The (Cl_O + Cl_O) complex in α-alumina (q = +2) was studied in r2SCAN (remark: such values missed their lab check, which had only other elements), where its initial-state Al 2p core-level shift ΔE_B with respect to the perfect crystal for the atom at 4.3 Å from the defect centre equals 0.73 eV.